With GGA-PBEsol, we obtain for ordered Hg<sub>0.5</sub>Zn<sub>0.5</sub>Te [P-4m2] (-1.5% biaxial strain parallel to (001)) (remark: doubtful: the gap is so narrow that the bands may be crossed or inverted) a computed direct band gap of 0.054 eV.
With HSE, we obtain for Ga4Te3Se3 [P1] (at 2 GPa) a computed direct band gap of 2.003 eV.
Calculations on Br1 Cl2 O1 Ta1 [C2/m] with HSE06+D3(BJ) yield a computed direct band gap of 3.826 eV.
With HSE06+D3, we obtain for ruthenium tetroxide [I-42m] (P = 3 GPa) a computed direct band gap of 3.704 eV.